Crystal, Symmetry, Method, Birefringence, Refr. index
MgZnO2, #156, "B3LYP, of the electrons alone, at long wavelengths", 0.003, 1.785
strontium thiogallate, #66, "r2SCAN, of the electrons alone, at long wavelengths", 0.234, 2.183
K2Ga4O7, #20, "PBE0, of the electrons alone, at long wavelengths", 0.031, 1.687
Ni2P2O7, C2/m, "HSE06, on the structure from r2SCAN+U, of the electrons alone, at long wavelengths", 0.026, 1.762